First-principles data

compound & functional & remark & rate per path of hopping on the terrace (400 °C) [s⁻¹] \\
\hline
single Ni adatom at an A step (with a square microfacet) of Rh(111) & transition-state theory on PBEsol & the same calculation in r2SCAN+rVV10 missed its lab check on barriers; only a scale, as the barrier is under 3 kT & 1.9e+11 \\